First-principles data

r²SCAN with half a core hole predicts that an O atom (neighbours Ga at 1.83 Å (which has 4 O), Ga at 1.95 Å (5 O), In at 2.07 Å (4 O); 2.74 Å from the defect) at an O vacancy (charge +2; the missing O was bonded to 1 In and 2 Ga; nearest metals Ga at 2.2 Å, Ga at 2.4 Å, Ga at 2.8 Å, Ga at 2.8 Å and In at 2.9 Å) in amorphous In-Ga mixed oxide with a molar In-to-Ga ratio of 1:5 (remark: such values missed their lab check; a learned potential made the glass) has an O K-edge absorption onset shift relative to the same atom without the defect of -0.25 eV and an O K-edge absorption centroid shift relative to the same atom without the defect of 0.01 eV.